| crystal | system | theory | result |
|---|---|---|---|
| product complex of the gas-phase reaction MoO2Br2 + Si(OH)3(Si(OH)3) → MoO2(Si(OH)3)Br + SiBr(OH)3 | singlet; second reactant: a molecular model of an oxygen vacancy, which is an Si-Si bond; surface modeled: silica | ωB97X-D3(BJ) | separation of the silicon and bromine atoms between which the reaction forms a bond 2.18 Å; Mayer bond index of the Si-Br bond that the reaction creates 1.24 |
| pre-reaction complex of the gas-phase ligand exchange ScBr3 + SiCl(CH3)3 → ScBr2Cl + SiBr(CH3)3 | S = 0 | ωB97X-D3(BJ) | separation of the silicon and bromine atoms between which the reaction forms a bond 4.13 Å; Mayer bond index of the Si-Br bond that the reaction creates 0.00 |
| gas-phase ligand exchange between SiH3Br and AlH3 to form SiH4 and AlH2Br | - | ωB97X-D3(BJ) | d(Si-Br) for the reacting bond of reactant 1 2.21 Å; Mayer bond order (MBO) of the reactive Si–Br bond in the first reactant 1.13; Hirshfeld stockholder charge of the first reactant's silicon atom 0.31 e; second reactant's reacting Al–H bond length 1.59 Å; Mayer bond index for the Al-H bond that reacts in the second reactant 0.95; Hirshfeld charge on Al in the second reactant 0.49 e |
| transition structure for forming SiBr3 and GeH3Br from SiBr4 and GeH3 by gas-phase abstraction | S = 1/2 pathway | ωB97X-D3(BJ) | r(Si–Br) for the bond being broken 2.47 Å; Mayer bond order of the breaking Si–Br bond 0.79; r(Ge–Br) for the bond being formed 2.54 Å; Mayer bond order of the incipient Ge···Br bond 0.59 |
| gas-phase insertion reaction of GeH2 with SiBr4 giving GeH2BrSiBr3 | - | ωB97X-D3(BJ) | d(Si-Br) for the reacting bond of reactant 1 2.18 Å; Mayer bond order (MBO) of the reactive Si–Br bond in the first reactant 1.26; Hirshfeld stockholder charge of the first reactant's silicon atom 0.25 e |